DFT results

Formula  Space group  Theory  Lightness in the CIE L*a*b* color space  a*  Yellowness (b*)  C*ab
Ca2AuAl7  P4mm  r²SCAN  83  0.00  -1  1
orthorhombic IrNiMg  No. 74  r²SCAN  86  0.00  4  4
Ag6Al  R-3  r²SCAN  93  -2  21  21
rhombohedral Al2Au2Mg2Ca  No. 166  r²SCAN  73  17  -1  17
tetragonal In3Pd12Zr  No. 123  r²SCAN  85  -3  8  9
rhombohedral Zn7Ag2Y3  No. 166  r²SCAN  79  7  23  24
monoclinic Au3Ag2Ca2  No. 12  r²SCAN  86  -2  8  8
orthorhombic IrRh4Mo  No. 65  r²SCAN  89  0.00  2  2
La6Mg23Se  Fm-3m  r²SCAN  86  0.00  7  7
tetragonal Sn2Cu6Sr  No. 123  r²SCAN  83  -3  7  8
hexagonal Al13Au9Y4  No. 187  r²SCAN  76  3  -2  3
orthorhombic Zr4ON3  No. 65  r²SCAN  92  -1  6  6
rhombohedral AlCuPtBa  No. 160  r²SCAN  79  3  9  9
Y2ScHfN4  P2/m  r²SCAN  35  -5  -29  29
tetragonal RhFeTa2  No. 123  r²SCAN  77  1  0.00  1
orthorhombic Au2AgPt  No. 65  r²SCAN  81  2  4  4
orthorhombic SnAuCu2  No. 40  r²SCAN  85  -1  4  4
Sc3RuGa3  C2/m  r²SCAN  76  1  4  4
rhombohedral AlMg3Ca2  No. 166  r²SCAN  88  1  12  12
Pd5Au2Al  I4/mmm  r²SCAN  84  0.00  5  5
tetragonal Sn4Ir3RhLa2  No. 115  r²SCAN  75  0.00  3  3
Mn3CrTe4  P-3m1  r²SCAN  68  0.00  -2  2
TiNiSi-type SnPtLa  No. 62  r²SCAN  72  -5  -1  5
hexagonal PdMgGd  No. 189  r²SCAN  81  0.00  13  13